First-principles data

compound; symmetry; theory; formation energy [eV per atom]
Cu2Ti3O; P4132; r²SCAN; -1.03
Sr2C12HF; P-6m2; r²SCAN; -0.49
Sn3PbGe2Te6; P3m1; r²SCAN+rVV10; -0.22
SnZnTe2; R3m; HSE06; -0.38
SnZn2CsP3; Ama2; r²SCAN; -0.39
Hg7Rb2S8; P-3m1; r²SCAN+rVV10; -0.43
YGe3; Cmcm; r²SCAN; -0.47
GaSiCN; R3m; r²SCAN; -0.52
SnNiGe2O7; P1; r²SCAN+U; -1.77
WYBaRbO6; P42/mmc; r²SCAN; -2.98
LiNbO3-type ScFeO3; -; r²SCAN+U; -2.79
Mg2Be8Se9S; P-4m2; r²SCAN+rVV10; -1.04
ZnGa2GeAs4; I-42m; r²SCAN; -0.34
MgZn3Si3As6S; R3; r²SCANh; -0.46
Ga2Fe2As2O9; Pbam; r²SCAN+U; -1.73
WTiCu4Na2Te8; I-4m2; r²SCAN; -0.41
W2CrLi2O8; P-1; r²SCAN+U; -2.29
layered lithium niobite; -; r²SCAN; -2.62
holmium monotelluride (HoTe); P63/mmc; r²SCAN; -1.50
chalcopyrite zinc tin nitride; -; r²SCAN+rVV10; -0.14
Ca7Sr4Li2Si4S14; P-3m1; r²SCAN+rVV10; -1.95
Mn4Fe3Co8Al; Pm-3m; r²SCAN; -0.23
calcium nickel nitride (CaNiN); P42/mmc; r²SCAN; -0.76
NiMgLi2O4; P2/c; r²SCAN; -1.98
Ga6Rh; C2/c; r²SCAN; -0.23
V3W; R-3m; PBEsol; -0.03
Hf6Ni5Sb8; I-4; r²SCAN; -0.57
Zn4NdGe; P-6m2; r²SCAN; -0.27
ZrHf; P-6m2; r²SCAN; 0.01
SnZnSbP; Cc; r²SCAN+rVV10; -0.15
Dy4VMn3BeB15; Pm; r²SCAN; -0.67
OsMo4Ta3Hf4; Amm2; r²SCAN; -0.23